Calculated properties

We ran r2SCAN+rVV10 on the tetragonal polymorph of HfO2 (P42/nmc) with cerium replacing 6.25% of the host cations (clamped to the polar phase's (111) plane at 0% biaxial strain, in its own lowest orientation, one quasi-random Hf30Ce2O64 cell) and found that its average Born effective charge of Ce is 5.34 e, its average Born effective charge of Hf is 5.30 e and its average Born effective charge of O is -2.65 e. We ran PBEsol on rescaled r2SCAN geometries on a freestanding [111]-oriented nanowire, 1.65 nm in diameter, of wolfram (W) (space group Im-3m, cubic) (37 atoms per repeat, 300 K, current along the wire) (remark: not checked against measurements) and found that its ballistic conductance G with a rigid -0.2 eV shift of the Fermi level is 25.9 G₀, its ballistic conductance G with a rigid -0.1 eV shift of the Fermi level is 27.1 G₀, its ballistic conductance G with a rigid +0.1 eV shift of the Fermi level is 31.2 G₀ and its ballistic conductance G with a rigid +0.2 eV shift of the Fermi level is 32.9 G₀. We ran r2SCAN on a Zn atom (bonded to 4 O; to 5 O without the defect; 3.01 Å from the defect) at interstitial H (charge -1; as a hydroxyl; nearest metals Zn at 2.5 Å, Zn at 2.6 Å, In at 2.7 Å, In at 2.9 Å and Zn at 2.9 Å) in amorphous In-Ga-Zn-O (In:Ga:Zn = 2:1:3) (remark: not checked against measurements; a learned potential made the glass; it may ionize in a larger cell; metals trap two of the electrons, and in HSE06 such forms are almost never as stable as charge +1; without the cell's charged background, about 0.2 eV higher per unit of positive charge; with the core hole its sign may differ) and found that its ΔEB(Zn 1s, initial state) with respect to the pristine-film Zn average is -0.45 eV and its defect-induced initial-state shift in the Zn 1s binding energy of the same atom is -0.03 eV. We ran scalar-relativistic r2SCAN on an isolated system of one neutral scandium atom and one neutral tin atom (lowest electronic state found, spin-unrestricted) and found that its number of unpaired electrons (nα − nβ) at r = 0.7 Å is 3, its number of unpaired electrons (nα − nβ) at r = 0.8 Å is 3, its number of unpaired electrons (nα − nβ) at r = 0.9 Å is 3, its number of unpaired electrons (nα − nβ) at r = 1 Å is 3, its number of unpaired electrons (nα − nβ) at r = 1.1 Å is 3 and its number of unpaired electrons (nα − nβ) at r = 1.2 Å is 1. We ran r2SCAN+rVV10//rev-vdW-DF2 on HMe-amd adsorbed on Sc/Si-terminated ScSi(010) (axes c < a < b) (HMe-amd: N,N'-dimethylacetamidine) (remark: the same calculation in rev-vdW-DF2 missed its lab check on binding energies; the program warned about an electronic state) and found that its G_ads (harmonic), 10 Pa, 200 °C is -0.33 eV, its G_ads (harmonic), 10 Pa, 300 °C is -0.04 eV and its G_ads (harmonic), 10 Pa, 400 °C is 0.25 eV. We ran HSE06-D3(BJ)//r2SCAN+rVV10 on the reaction O-H* + Ta(NMe2)5 → O-Ta(NMe2)4* + HNMe2 (Ta(NMe2)5 = pentakis(dimethylamido)tantalum) on a-HfO2 (6.7 OH/nm²) (1.19 nm² cell) (remark: not checked against measurements; one patch of a glass that a learned potential made) and found that its reaction energy to the adsorbed products, relative to the separated reactants is -1.63 eV, its reaction energy including product desorption, relative to the separated reactants is -0.93 eV, its reaction energy including product desorption, relative to the separated reactants, with the surface annealed is -1.64 eV and its desorption energy of the gaseous by-product is 0.70 eV. When a surface Si atom (bonded to 2 Si and 4 Ti, and to C of the adsorbate; level with the adsorbate-free surface's top heavy atom) beside intact adsorbed HCOOH on bare (001) surface of C54-TiSi2 (coverage 0.64 per nm²) is calculated with RPBE ΔSCF on r2SCAN+rVV10 geometries (remark: its lab check passed, but had no case like this; the thin slab distorts; the surface is metastable, as it has a lower form), the EB(Si 2p3/2) (EF = 0, calibrated to one experimental line) is 99.37 eV and the silicon 2p3/2 core-electron binding energy shift (ΔCEBE) from the same level in the substrate is 0.29 eV. We ran PBEsol on m-ZrO2 (space group P21/c) with substitutional Y at 3.12% and Sc at 3.12% of cation sites plus charge-compensating vacancies at 1.56% of O sites (stress-free, one quasi-random Zr30YScO63 cell) and found that its mean static relative permittivity at constant strain is 20.3, its ε_min^S (static, smallest principal value) is 16.9, its intermediate principal clamped static permittivity ε^S is 21.2 and its largest principal static dielectric constant at fixed strain is 22.9. When the reaction SiH2Cl2(g) → SiH2Cl* + Cl* (dissociative adsorption; SiH2Cl goes to the Si atom and Cl to the Ga atom) at the two atoms of one dimer (bare Si and bare Ga) on hydrogen-passivated (2×1) reconstruction of the silicon (001) surface, outside the reaction site (2.36 nm² cell) is calculated with transition-state theory on r2SCAN+rVV10 (remark: this method missed its lab check on barriers), the log₁₀ of the rate of crossing the barrier from the gas, per free site, in s⁻¹, at p = 1 Torr and T = 400 °C is 1.0, the log₁₀ of the rate of crossing the barrier from the gas, per free site, in s⁻¹, at p = 1 Torr and T = 600 °C is 1.2, the log₁₀ of the rate of crossing the barrier from the gas, per free site, in s⁻¹, at p = 1 Torr and T = 800 °C is 1.4, the log₁₀ of the rate of crossing the barrier from the gas, per free site, in s⁻¹, at p = 1 Torr and T = 1000 °C is 1.5, the log10 of the surface reaction rate constant in s⁻¹, starting from the adsorbed state, at 400 °C is 8.9 and the log10 of the surface reaction rate constant in s⁻¹, starting from the adsorbed state, at 600 °C is 9.7. When an O atom (bonded to 4 In; 2.90 Å from the defect) at interstitial H (charge -1; as H on metal; nearest metals Ga at 1.5 Å, In at 2.3 Å, In at 2.5 Å, In at 3.3 Å and Ga at 3.4 Å) in amorphous In-Ga oxide (In:Ga = 3:1) is calculated with r2SCAN (remark: such values missed their lab check; a learned potential made the glass; usually not the lowest form at this charge; includes a lasting rearrangement of the glass), the ¹⁷O quadrupole coupling C_Q (eQV_zz/h) is 1.93 MHz and the EFG asymmetry parameter η is 0.72. We ran r2SCAN+rVV10 on TiN(100), starting from the clean surface, with 5.6 N per nm² each exchanged for 2 O (0.71 nm² cell) (remark: a rebuilt layer, which a real surface needn't reach) and found that its mean Bader charge before the modification, lifted surface Ti bonded to 4 O of the added atoms is 1.84 e and its average Bader atomic charge after the modification, for lifted surface Ti bonded to 4 of the added O is 2.21 e. We ran PBEsol on HSE06 geometries on an As-on-Ga antisite defect (AsGa) in gallium monoarsenide (GaAs) (charge +1, spin 1/2, about Td symmetry, nucleus: Ga with 4 As at 2.45 to 2.46 Å, 6.13 Å from the atom with the most spin, mean of 12 alike) and found that its net spin within the atom's Voronoi cell is 0.005 electrons.